compound & space group & case & expt. & method & remark & result \\
\hline
Ni$_{2}$PtPdCo & Pm, no. 6 & 1 + 1 superlattice & - & PBEsol & - & density of states within about 0.4 eV of the Fermi level 1.315 states/eV per atom; spin polarisation near the Fermi level -57.27 %; largest spin moment on one atom 1.836 μB \\
Nb$_{2}$TaN$_{3}$ & Cm, no. 8 & - & - & PBE & - & density of states within about 0.4 eV of the Fermi level 0.105 states/eV per atom \\
Pt & Fm-3m & - & plasma energy 5.15 eV (fcc, optical) & PBEsol & - & density of states within about 0.4 eV of the Fermi level 1.492 states/eV per atom; Drude plasma energy (mean over directions) 8.879 eV; resistivity times mean free path, ρλ (mean over directions) 3.452 10⁻¹⁶ Ω m² \\
AlInNAs & Pmm2, no. 25 & - & - & BLYP & - & density of states within about 0.4 eV of the Fermi level 0.286 states/eV per atom \\
In$_{2}$NSb & P$\bar{4}$m2, no. 115 & - & - & WC & - & density of states within about 0.4 eV of the Fermi level 0.443 states/eV per atom \\
ordered NbS$_{1.5}$Te$_{0.5}$ & P3m1, no. 156 & - & - & LDA & doubtful & density of states within about 0.4 eV of the Fermi level 0.758 states/eV per atom \\
Sn$_{4}$CuAgNi$_{2}$ & P2/m, no. 10 & - & - & PW91 & - & density of states within about 0.4 eV of the Fermi level 0.414 states/eV per atom \\
ReMoS$_{2}$TeSe & Pm, no. 6 & 1 + 1 superlattice & - & PBE+D3(BJ) & - & density of states within about 0.4 eV of the Fermi level 0.423 states/eV per atom \\
Mo$_{3}$Nb & R$\bar{3}$m, no. 166 & - & - & rSCAN & - & density of states within about 0.4 eV of the Fermi level 0.492 states/eV per atom \\
NbZrCN & P4mm, no. 99 & 4 + 4 superlattice & - & PBE & - & density of states within about 0.4 eV of the Fermi level 0.382 states/eV per atom \\
PdCuNi$_{2}$Co$_{2}$ & P3m1, no. 156 & 2 + 2 superlattice & - & PBE & - & density of states within about 0.4 eV of the Fermi level 1.175 states/eV per atom; spin polarisation near the Fermi level -67.73 %; largest spin moment on one atom 1.840 μB \\
WNbS$_{3}$Te & P3m1, no. 156 & 2 + 2 superlattice & - & PBEsol & doubtful & density of states within about 0.4 eV of the Fermi level 0.444 states/eV per atom \\
Ni$_{2}$Pd$_{2}$Co$_{2}$FeMn & Pmmm, no. 47 & 1 + 1 superlattice & - & PBEsol & - & density of states within about 0.4 eV of the Fermi level 0.973 states/eV per atom; spin polarisation near the Fermi level -27.67 %; largest spin moment on one atom 3.203 μB \\
NiCoPt$_{2}$Fe$_{2}$Mn$_{2}$ & Pm, no. 6 & 1 + 1 superlattice & - & PBEsol & doubtful: the average over energy may be far from the value at the Fermi level itself, and can even change the other way & density of states within about 0.4 eV of the Fermi level 1.155 states/eV per atom \\
MoNbSSe$_{3}$ & Pmm2, no. 25 & - & - & GFN1-xTB (tight binding) & - & density of states within about 0.4 eV of the Fermi level 0.557 states/eV per atom \\
NiV$_{6}$Si & Pm$\bar{3}$, no. 200 & 1 + 1 superlattice & - & LDA & doubtful & density of states within about 0.4 eV of the Fermi level 1.352 states/eV per atom \\
Sn$_{2}$Pd$_{2}$Ni$_{2}$AuAg & P3m1, no. 156 & 1 + 1 superlattice & - & PBEsol & - & density of states within about 0.4 eV of the Fermi level 0.491 states/eV per atom \\
Ni7Sn4 & P-6m2 & - & - & PBE & - & density of states within about 0.4 eV of the Fermi level 0.593 states/eV per atom \\
Sn$_{2}$AgAu & Pmma, no. 51 & - & - & PBE & - & density of states within about 0.4 eV of the Fermi level 0.353 states/eV per atom \\
Ni$_{2}$CoFeB$_{4}$ & Pmm2, no. 25 & 1 + 1 superlattice & - & LDA & - & density of states within about 0.4 eV of the Fermi level 0.500 states/eV per atom; spin polarisation near the Fermi level -5.55 %; largest spin moment on one atom 0.636 μB \\
RuTiLaKO$_{6}$ & P4mm, no. 99 & 1 + 1 superlattice & - & MS2 & - & density of states within about 0.4 eV of the Fermi level 0.343 states/eV per atom \\
NbTaSi4 & F222 & - & - & rev-vdW-DF2 & - & density of states within about 0.4 eV of the Fermi level 0.312 states/eV per atom \\
SnInAu$_{3}$Ag$_{3}$ & P3m1, no. 156 & 2 + 2 superlattice & - & r²SCAN & doubtful: the average over energy may be far from the value at the Fermi level itself, and can even change the other way & density of states within about 0.4 eV of the Fermi level 0.284 states/eV per atom \\
Cd$_{2}$AgAuMg$_{2}$ & P$\bar{6}$m2, no. 187 & - & - & PBEsol & - & density of states within about 0.4 eV of the Fermi level 0.277 states/eV per atom \\
Y2In & P63/mmc & - & - & PBE & doubtful & density of states within about 0.4 eV of the Fermi level 1.089 states/eV per atom \\
GeSe$_{2}$ & P$\bar{3}$m1, no. 164 & - & - & PBE+D3 & - & density of states within about 0.4 eV of the Fermi level 0.305 states/eV per atom \\
Fe$_{2}$SiP & Pmc2$_{1}$, no. 26 & - & - & PBEsol & - & density of states within about 0.4 eV of the Fermi level 0.738 states/eV per atom \\
La2CF & R-3m & - & - & LDA & - & density of states within about 0.4 eV of the Fermi level 0.340 states/eV per atom \\
AlMgIr$_{2}$Y$_{2}$ & Pmma, no. 51 & 2 + 2 superlattice & - & WC & - & density of states within about 0.4 eV of the Fermi level 0.645 states/eV per atom \\
ordered Hf$_{0.5}$Ti$_{0.5}$B & Pmc2$_{1}$, no. 26 & - & - & r2SCAN+rVV10 & - & density of states within about 0.4 eV of the Fermi level 0.465 states/eV per atom \\
FeMnNi$_{2}$ & P$\bar{6}$m2, no. 187 & 1 + 1 superlattice & - & WC & - & density of states within about 0.4 eV of the Fermi level 1.316 states/eV per atom; spin polarisation near the Fermi level -9.18 %; largest spin moment on one atom 2.343 μB \\
TaGeSi & Fdd2, no. 43 & - & - & MS2 & - & density of states within about 0.4 eV of the Fermi level 0.343 states/eV per atom \\